First-principles data

According to r2SCAN meta-GGA, PtGeO4 in Cmmm has a formation energy of -1.18 eV/atom.
At the r2SCAN+rVV10 level, AgBa2Li2AsTe2 in P3m1 shows a formation energy of -1.27 eV/atom.